Task: estimate the r2SCAN result for Fe2GeAs3 in P21 (remark: the magnetic order is undecided).
Answer: magnetization M 0.2 μ_B/atom

Q: What does r2SCAN give for Nb5N4 in Cm, No. 8?
A: The E_f is -1.2 eV per atom.

Task: estimate the r2SCAN result for Cd8O7Te in Fm-3m.
Answer: ρ 7.96 g/cm3, energy above the convex hull of competing phases 244 meV/atom, crystal binding energy relative to isolated atoms 2.85 eV per atom and N(E_F) 0.05 per eV per atom

Task: estimate the r2SCAN result for MoS4 in P1, No. 1.
Answer: high-frequency dielectric constant ε_∞ (r2SCAN) 7.15

Task: estimate the r²SCAN+rVV10 result for MgZrSnO4 in P21/c.
Answer: computed direct band gap 1.09 eV

Q: What does r2SCAN give for Fe3Rh3Pt2 in R-3m?
A: The K_0 is 230 GPa.

Task: estimate the r²SCAN+U result for MgMnScO4 in P4_122, No. 91.
Answer: computed direct band gap 1.72 eV

Q: What does r²SCAN+U give for MgNiFeRuO6 in R3, No. 146?
A: The maximum atomic magnetic moment μ_max is 3.92 Bohr magnetons, the J_s is 0.68 T and the ferromagnetic stabilization energy relative to the lowest competing magnetic order is -119 meV per magnetic atom.

Task: estimate the a fit to the RPA's screening (on r²SCAN's bands) result for MgS in P42/mmc.
Answer: range-separation parameter of the model dielectric function 1.17 Å⁻¹

Task: estimate the r2SCAN result for In6Mo7N14 in P6_3/m, No. 176.
Answer: E_f -0.2 eV per atom

Q: What does r²SCAN+rVV10 give for YPSe3 in P2_1, No. 4?
A: The computed direct band gap is 1.26 eV.

Task: estimate the r²SCAN+rVV10 result for NbSeO4 in P1.
Answer: cell volume per atom 15 Å³ per atom

Q: What does PBEsol give for Co3ZnC in Pm-3m?
A: The modulus of rigidity is 127 GPa and the Young modulus is 325 GPa.

Q: What does r2SCAN give for a Ba21Bi8Br18(311) slab in Fm-3m, No. 225 (remark: may be polar)?
A: The surface energy σ is 0.3 J/m².

Q: What does r2SCAN give for Zn2Co3MoS8 in P-43m?
A: The E_f is -0.7 eV per atom.

Task: estimate the PBEsol result for Co4Pd6Pt4Be in I4/mmm, No. 139 (remark: the magnetic order is undecided).
Answer: maximum atomic magnetic moment μ_max 1.88 Bohr magnetons, J_s 0.52 T and abs(P(E_F)) 31 %